DFT results

Task: estimate the r2SCAN result for monoclinic PtZnGa (Cm).
Answer: permittivity at 633 nm (ε1) -15 and permittivity at 633 nm (ε2) 10

Task: estimate the r2SCAN+rVV10 result for Tl4CdI6 (P4/mnc).
Answer: distance to the next valence band 0.31 eV

Q: What does r2SCAN give for PdTi3Se6 (R-3)?
A: The nearest neighbours (Ti–Se) is 2.56 Å and the nearest neighbours (Pd–Se) is 2.64 Å.

Task: estimate the r2SCAN result for cubic LaRhP (P213).
Answer: states at the Fermi level 0.41 per eV per atom

Task: estimate the r2SCAN result for cubic V6IrSi (Pm-3) (remark: metallic, and in good metals electrons carry most of the heat).
Answer: electronic thermal conductivity by Wiedemann Franz at 300 K 8.0 W/(m K), bulk over shear modulus 2.03, longitudinal sound speed 6.76 km/s, transverse sound speed 3.69 km/s, mean sound speed 4.11 km/s, Debye temperature 519 K and minimum lattice thermal conductivity 1.4 W/(m K)

Task: estimate the r2SCAN result for tetragonal Hf2Pd2Ag2InAl (P-4m2).
Answer: width of hyperbolic range 0.00 eV and mean interband ε2 from 800 to 2500 nm 25

Q: What does r2SCAN give for tetragonal Er2MgGe2 (P4/mbm)?
A: The states at the Fermi level is 0.25 per eV per atom.

Task: estimate the r2SCAN+U result for triclinic TiV7O12 (P1).
Answer: elastic constant (C44) 85.1 GPa, elastic constant (C55) 84.6 GPa, elastic constant (C66) 106 GPa, elastic constant (C14) -4.6 GPa, elastic constant (C15) -2.8 GPa and elastic constant (C16) 1.3 GPa